r²SCAN+rVV10 predicts that the etch step (*Ge)SiI3 + HCl(g) → *GeH + SiI3Cl(g) (HCl breaking the last Si-Ge back bond) on Ge(111), with one H on each top Ge atom (1.25 nm² cell) has a d(Ge–H) of the new bond in the product of 1.54 Å.